Simulation summary

1. Zr4W4Al3Ga [Amm2]: r²SCAN (remark: without LO-TO splitting) highest Γ-point phonon frequency 367 cm⁻¹
2. GaAl4N2P3 [I-4m2]: PBEsol (remark: without LO-TO splitting) highest Γ-point phonon frequency 579 cm⁻¹
3. PdNi₂Ga [P4/mmm], biaxially strained by +0.8% in the (110) plane: HSEsol atomic volume 13 Å^3/atom
4. Co3PtN [Pm-3m], -1% biaxial strain in the (001) plane: r²SCAN+rVV10 computed bandgap 0.0 eV
5. KSe₈ [I4̄m2]: MS-B86bl (remark: doubtful: it relaxed to a cell whose proportions differ from the given one's by over 8%) atomic volume 43 Å^3/atom
6. B20 cobalt monosilicide, under uniaxial strain of +2.4% in the [110] direction, other dimensions fixed: r²SCAN E_strain 7.507 meV atom⁻¹, σ_uniaxial (tensile > 0) 9.216 GPa
7. MgTiAg₄ [Cmmm]: HSE06 computed bandgap 0.0 eV
8. Ca₃BPO₃ [P6₃/mmc]: mTASK (remark: doubtful) hole eff. mass (directional harmonic avg.) 1.625 m₀
9. TiPd7 [Fm-3m], +1.5% biaxial strain in the (001) plane: EAM (force field) min. optical phonon freq. at Γ (imag. as negative) 65.42 cm⁻¹
10. Sr2SiF8 [C2/m], +3% uniaxial strain along [001]: r²SCAN+D4 E_strain 4.328 meV atom⁻¹, σ_uniaxial (tensile > 0) 3.225 GPa
11. Ag2ScGaSe4 [I-4]: HSE06 atomic volume 27 Å^3/atom
12. LaInAlSn [Pmmm]: LDA (remark: doubtful) density of states N(E) averaged over approximately E_F ± 0.2 eV 0.601 states/eV per atom, mean magnitude of the group velocity on the Fermi surface 5.545 10⁵ m/s
13. KLi₂SeCl [I4mm]: PBEsol (remark: doubtful) hole eff. mass (directional harmonic avg.) 1.354 m₀
14. PbSi₃ [P3m1]: rSCAN density of states N(E) averaged over approximately E_F ± 0.2 eV 0.133 states/eV per atom
15. Ti2WRh [P4/mmm]: PBEsol (remark: doubtful) ω_p ∥ c 4.259 eV
16. InGaSb2 [R3m]: PBEsol formation energy from the elements -0.1 eV atom⁻¹